DFT results

Q: What does MACE-MPA-0 (machine-learned potential) give for Pb3Hg2Te5 (C2/m) (+2.4% biaxial strain in the (100) plane)?
A: The energy relative to the unstrained cell is 4.996 meV/atom and the mean in-plane stress, positive in tension is 0.400 GPa.

Q: What does MACE-MPA-0 (machine-learned potential) give for CdZnSn2Sb4 (I-4) (-1% uniaxial strain along [100])?
A: The energy relative to the unstrained cell is 0.226 meV/atom and the uniaxial stress, positive in tension is -0.208 GPa.

Task: estimate the rigid-ion Morse (force field) result for Zn2SnSiO6 (R3) (+1.12% shear strain between [0001] and [1-100]).
Answer: energy relative to the unstrained cell 0.343 meV/atom and shear stress 0.999 GPa

Task: estimate the DFT-LDA result for zirconium disulfide (P-3m1, no. 164) (biaxially strained by -2.25% in the (0001) plane) (remark: doubtful: it includes the strain energy of another functional's geometry).
Answer: energy relative to the unstrained cell 0.834 meV/atom

Task: estimate the DFT (PBEsol) result for Hf2ZrTiO8 (P2, no. 3) (biaxially strained by -1% in the (001) plane).
Answer: energy relative to the unstrained cell 2.405 meV/atom and mean in-plane stress, positive in tension -2.736 GPa

Q: What does Tersoff (force field) give for germanium (P4_32_12, no. 96) (+2.4% [110] uniaxial strain, lateral dimensions fixed)?
A: The energy relative to the unstrained cell is 3.349 meV/atom and the uniaxial stress, positive in tension is 2.039 GPa.

Q: What does DFT (PBE) give for Sn6SiO8 (P63mc) (-0.5% uniaxial strain along [0001])?
A: The energy relative to the unstrained cell is 0.141 meV/atom and the uniaxial stress, positive in tension is -0.303 GPa.

Q: What does PET-OMAD-S (machine-learned potential) give for HfW2TiO8 (Cmm2, no. 35) (biaxially strained by -0.75% in the (001) plane)?
A: The energy relative to the unstrained cell is 1.170 meV/atom and the mean in-plane stress, positive in tension is -2.237 GPa.

Task: estimate the DFT (PBE) result for a sheet of ZrSe2 (+2.4% uniaxial strain along a shortest lattice vector, other dimensions held).
Answer: energy relative to the unstrained cell 4.563 meV/atom and uniaxial stress, positive in tension 1.444 N/m

Task: estimate the PET-OMAD-S (machine-learned potential) result for Rb2InCuCl6 (Fm-3m, no. 225) (biaxially strained by +1.2% in the (001) plane).
Answer: energy relative to the unstrained cell 0.739 meV/atom and mean in-plane stress, positive in tension 0.347 GPa

Q: What does PET-MAD-S 1.6 (machine-learned potential) give for CsKPtF6 (F-43m, no. 216) (under uniaxial strain of +1% in the [111] direction)?
A: The energy relative to the unstrained cell is 0.115 meV/atom and the uniaxial stress, positive in tension is 0.202 GPa.

Task: estimate the PET-OMat-S (machine-learned potential) result for MnZn4 (Im-3m) (+2% uniaxial strain along [001], other dimensions held) (remark: not the ground state).
Answer: energy relative to the unstrained cell 1.509 meV/atom and uniaxial stress, positive in tension 1.240 GPa

Task: estimate the r2SCAN meta-GGA result for ordered Si0.5Sn0.5 (C2/c, no. 15) ((001) biaxial strain, ε∥ = +1%, ε⊥ = 0).
Answer: energy relative to the unstrained cell 2.504 meV/atom and mean in-plane stress, positive in tension 1.460 GPa

Task: estimate the MACE-MPA-0 (machine-learned potential) result for CdSiNSb (P3m1) (+0.75% uniaxial strain along [1-100]).
Answer: energy relative to the unstrained cell 0.280 meV/atom and uniaxial stress, positive in tension 0.548 GPa

Q: What does GFN1-xTB (tight binding) give for ordered Ga0.5Al0.5P (P3m1, no. 156) (+1.5% [11-20] uniaxial strain, lateral dimensions fixed)?
A: The energy relative to the unstrained cell is 1.828 meV/atom and the uniaxial stress, positive in tension is 1.768 GPa.

Q: What does CHGNet 0.3.0 (machine-learned potential) give for α-cesium lead bromide (+5.4% shear deformation between [001] and [110])?
A: The energy relative to the unstrained cell is 0.574 meV/atom and the shear stress is 0.065 GPa.